Computed values

compound & symmetry & case & theory & remark & result \\
\hline
a single Ta adatom on Ru(0001) under 1.5% of biaxial compression & - & - & RPBE & the same calculation in r2SCAN+rVV10 missed its lab check on metal adatoms & adsorption energy relative to the free atom (negative = bound) -7.106 eV \\
anatase TiO$_2$(001) hydroxylated to 4.7 terminal OH groups/nm² & - & surface O atom (bonded to H and 2 Ti; 1.2 Å below the adsorbate-free surface's top heavy atom) beside intact adsorbed SiF4, θ = 0.78 nm⁻² & HSE06 ΔSCF on r²SCAN+rVV10 geometries & its lab check passed, but had no case like this; the real surface's full reconstruction is left out & E$_B$(O 1s) (adsorbate-free surface E$_{vac}$ = 0, calibrated to one experimental line) 537.15 eV; O 1s binding energy shift relative to the substrate peak 1.39 eV \\
the first intermediate in the aqueous cleavage of the Si-N bond of Si(NH2)2(OH)-NHSiH3 (a cluster model of silicon nitride) by acid hydrolysis with H3O⁺ & - & 2 further explicit waters, etchant at 1 mol/L, associative path; at this point: adduct & B3LYP-D4/C-PCM & - & Si–N distance to the leaving group 1.724 angstrom \\
(111) face of germanium capped with hydrogen atoms & - & reaction CH3(g) + H* → CH4(g) (abstraction by a radical) at a surface Ge atom, 1.25 nm² surface cell & HSE06-D3(BJ)//r²SCAN+rVV10 with a CCSD(T) cluster correction & r2SCAN+rVV10 missed its lab check on barriers; its electronic state is in doubt; no saddle was found & effective energy barrier including the desorption step (largest climb from any state to any later state) 0.11 eV \\
SiC & F-43m & oxygen on the carbon sublattice at the C-core 30° Shockley partial dislocation, Burgers vector 1/6⟨112⟩, line along ⟨110⟩, glide plane (111), core structure: glide set, with its core atoms paired along the line, one defect per 12.3 Å of line & HSE06 on r²SCAN geometries & the same calculation in r2SCAN missed its lab check in Si & dislocation binding energy for a Fermi level 0.53 eV above the valence band maximum, positive if attractive 2.02 eV; dislocation binding energy for a Fermi level 2.23 eV above the valence band maximum, positive if attractive 4.20 eV \\
alpha-Al2O3 & R-3c & Te on O's site, net spin 1 μB at charge +3 and 0 μB at charge +2, in a metastable form at charge +3 & r2SCAN meta-GGA & one charge is never the lowest (negative U); such barriers missed their lab check, and real ones can be far lower & classical thermal barrier for hole capture from the 1D configuration-coordinate model, starting charge state +2 0.02 eV; nonradiative hole capture barrier in the Marcus approximation, charge state +2 before capture 0.01 eV \\
gaseous BH2(NH3) & - & name: amminedihydridoboron & G0W0@ωB97X-D3(BJ)//ωB97X-D3(BJ) & not checked against measurements & IE of occupied level 1, numbered from the top with degenerate levels merged 6.1 eV; IE of occupied level 2, numbered from the top with degenerate levels merged 11.2 eV; IE of occupied level 3, numbered from the top with degenerate levels merged 11.5 eV; IE of occupied level 4, numbered from the top with degenerate levels merged 12.8 eV; IE of occupied level 5, numbered from the top with degenerate levels merged 13.2 eV; IE of occupied level 6, numbered from the top with degenerate levels merged 17.3 eV \\
bare NiSi (010) substrate (Pnma axes, b < a, c) & - & C atom (bonded to 3 H and B, and to Ni of the surface) of intact adsorbed BMe3, θ = 0.89 nm⁻² & PBEsol ΔSCF on r²SCAN+rVV10 geometries & its lab check passed, but had no case like this; the thin slab distorts; the surface is metastable, as it has a lower form & C 1s binding energy (referenced to the Fermi level, calibrated to one measured line) 284.10 eV \\